DFT results

Ge4SiC (P3m1), biaxial ε∥ = -1%, (0001) plane / HSE06 / D(E) averaged from about 0.2 eV below to about 0.2 eV above EF 0.075 states/eV per atom
C8H32B6CrO2 (P21/c) / r2SCAN+SOC (remark: not the ground state; doubtful: the run may have ended in a false, metastable or unconverged electronic or spin state) / magnetic moment 0.0 μB/atom
Mg3Cd2HgSe6 (P3m1) / SG4 / bulk modulus B 49 GPa
LaMnAl6 (P4/mmm), FM state / r2SCAN / atomic volume 20 Å^3/atom
Cu3Ir4 (I4/mmm) / PBEsol (remark: without LO-TO splitting) / maximum zone-center phonon frequency (no LO-TO splitting) 246 1/cm
MnGaNO (Pca21) / AM05 (remark: not the ground state) / magnetic moment 1.2 μB/atom
SnHgZn2S4 (I-42m) / GLLB-SC / effective mass of electrons 0.91 m0
KRb3Li4Te4 (Pmm2) / HISS / theoretical bandgap energy 3.4 eV